Computed values

Crystal; Symmetry; System; Method; Work function [eV]
Ba4S3Cl; Cmmm; (201) surface; r²SCAN; 1.28